Simulation summary

amorphous InGaZnO4 of low density (4.75 g/cm³), O atom (bonded to 2 Ga and 1 Zn; 3.04 Å from the defect) at an O vacancy (charge 0; the missing O was bonded to 2 In and 1 Ga; nearest metals In at 1.5 Å, Ga at 1.9 Å, Zn at 3.0 Å, In at 3.1 Å and Ga at 3.4 Å)
functional: DFT-r2SCAN
remark: not checked against measurements; a learned potential made the glass; includes a lasting rearrangement of the glass; with the core hole its sign may differ
O 1s binding energy shift in the initial-state approximation, relative to the O mean in the pristine film: -0.11 eV
initial-state contribution to the O 1s binding energy shift, referenced to the same atom with no defect present: -0.25 eV

non-crystalline SiO2 carrying 4.1 OH per nm² of surface, C atom (in a molecule with no bond to the surface; bonded to O and Co; one of 6 alike) of intact adsorbed dicobalt hexacarbonyl tert-butylacetylene, coverage = 0.69/nm2
functional: r2SCAN on r2SCAN+rVV10 geometries
remark: one small patch, and a learned potential made the glass; the surface is metastable, as it has a lower form; less sure, as electrons probably drifted into a level that the hole pulls down
atoms-in-molecules (AIM) charge on C with the core vacancy present and its charge counted: 0.44 e
ΔN_Bader of the adsorbate (core-hole state minus ground state, overestimates charge transfer): 0.05